Formula; Space group; System; Theory; Remark; Result; measured
ordered In0.25Ga0.25Al0.5Sb; No. 82; Tl incorporated on the In sublattice, site fraction 1/5; HSE12s; -; "theoretical widest gap near the Fermi level 1.277 eV; theoretical gap between filled and empty levels 1.277 eV"; -
V2MoGe2; No. 127; -; TM; -; formation energy -0.29 eV/atom; -
vanadium(III) chloride; No. 162; two-dimensional (2D) nanosheet, 1-layer; r2SCAN; doubtful: it includes the strain energy of another functional's geometry; formation energy -1.62 eV/atom; -
Sn5Si7; No. 25; neutral Si vacancy (site 5 of 7), 24 atoms per supercell; r2SCAN; -; "mean outward shift of the defect site's first shell of neighbours -0.215 Å; largest shift of a host atom 0.301 Å"; -
Ca2Ir2In; -; (100) film, about 10 Å thick (on the ordered crystal's own axes), with Sr for the outermost Ca; HSE06; -; theoretical band gap 0.00 eV; -
Mg2La8Ag4ZnCu; P2/m; -; PET-OMAD-S (machine-learned potential); -; bulk modulus 49 GPa; -
CsVMo2O8(10-10); No. 164; 4.9 Å thick film; v2-sregTM; -; largest spin moment on one atom 0.682 μB; -
YPd2Si(10-10); No. 194; 14.7 Å thick film; r2SCAN+D3(BJ)-ATM; -; surface energy 1.92 J/m2; -
BaSbAs; No. 11; -; PET-MAD-S 1.6 (machine-learned potential); -; "shear modulus (Hill average) 20.02 GPa; Young's modulus (Hill average) 50.42 GPa; Poisson's ratio (Hill average) 0.259; longitudinal speed of sound in a polycrystal 3.301 km/s; transverse speed of sound in a polycrystal 1.882 km/s; elastic Debye temperature 194.7 K"; -
cobalt(111); No. 225; 10.0 Å thick film; HSE06; -; theoretical band gap 0.00 eV; bulk Co (A1, Fm-3m): band gap 0 eV (metallic, no gap)
SrMgAg2Ga2; No. 164; -; PET-OMat-S (machine-learned potential); -; "elastic constant C44 20.49 GPa; Poisson's ratio (Hill average) 0.280; longitudinal speed of sound in a polycrystal 3.700 km/s; transverse speed of sound in a polycrystal 2.046 km/s; elastic Debye temperature 240.5 K"; -
CaTi2N3(010); No. 71; 8.3 Å thick film; r2SCAN; -; density of states within about 0.2 eV of the Fermi level 0.345 states/eV per atom; -
SrFeRhAs2(100); No. 119; 7.9 Å thick film; v2-sregTM; -; work function 3.80 eV; -
Ni2AuZn; Pmmn; (100) surface, 6.4 Å film; HSE06; doubtful: it includes the strain energy of another functional's geometry; surface energy 1.39 J/m2; -
W3Se5Te; Cm; -; rev-vdW-DF2; -; hole mass (harmonic mean over directions) 0.990 m_e; -
Ba2AlSiP; No. 2; neutral Ba vacancy (14-fold site), 30 atoms per supercell; HSE06; -; "theoretical widest gap near the Fermi level 0.674 eV; theoretical gap between filled and empty levels 0.000 eV"; -
RuRhPt2Al4(110); No. 99; 4.3 Å thick film; PBEsol; -; work function 4.99 eV; -
Mg3GaAlN4; No. 9; neutral Mg vacancy (site 3 of 3), 36 atoms per supercell; HSE06; -; "theoretical widest gap near the Fermi level 2.642 eV; theoretical gap between filled and empty levels 0.000 eV; largest spin moment on one atom 0.434 μB"; -
TaSiP(100); No. 129; 5.1 Å thick film; r2SCAN; -; surface energy 2.29 J/m2; -
Co2GaAl; -; (110) film, about 8 Å thick; HSEsol; -; work function 4.82 eV; -
Ag; Fm-3m; In substituting for Ag, 1 in 27; WC; doubtful; density of states within about 0.4 eV of the Fermi level 0.317 states/eV per atom; -
tetragonal rutile vanadium dioxide; -; -; WC; -; net magnetic moment 0.33 μB/atom; -
seligmannite CuPbAsS3; -; neutral As on the S site (site 4 of 4), pure-element reservoirs, 24-atom supercell; r2SCAN; -; formation energy 1.57 eV; -
HfFe4Ge2(100); No. 136; 10.4 Å thick film; PBEsol; -; work function 4.57 eV; -